First-principles data

DFT-r2SCAN predicts that a missing oxygen atom with 2 added hydrogen atoms near the interface of o-Hf0.5Zr0.5O2(100) on a-SiO2 (5.7 Å from interface 1 on the amorphous SiO2 side) (remark: one site in one model; one charge is only metastable; includes a wider rearrangement of the stack; the same calculation in HSE06 missed its lab check) has a trap energy above the o-Hf0.5Zr0.5O2 valence band maximum, +2/+1 transition of 4.76 eV. DFT-r2SCAN gives an O vacancy with added 2 F near the interface of orthorhombic Hf0.5Zr0.5O2(100) on amorphous Al2O3 (0.0 Å into the amorphous Al2O3 from interface 1) (remark: one site in one model; a metastable level in HSE06; the glass itself may hold the carrier; includes a wider rearrangement of the stack; the same calculation in HSE06 missed its lab check) a trap energy above the o-Hf0.5Zr0.5O2 valence band maximum, +1/0 transition of 0.69 eV.